First-principles data

We ran Stillinger-Weber (force field) on Cd4Hg2S3Se2Te in Cm and found that its compression modulus is 56 GPa.